Calculated properties

Q: What does GGA-PBEsol give for substitutional zirconium on the aluminum site (ZrAl) in B3 AlAs (defect charge of +1)?
A: The Zr–As distance to the 4 nearest As neighbors is 2.58 Å and the Zr–As stretching force constant for the 4 nearest As neighbors is 8.1 eV/Å².